First-principles data

When interstitial H near the a-ZrO₂/a-Al₂O₃ interface (site in a-ZrO₂ at 2.8 Å from interface no. 1, bound to 1 O in the +1 state and to 2 Zr in the -1 state) is calculated with HISS (remark: one site in one model; a metastable level in HSE06; the H stays a proton, with its electrons on the stack's own atoms; the same calculation in HSE06 missed its lab check), the transition level above valence band of amorphous ZrO2 (0/-1) is 3.73 eV.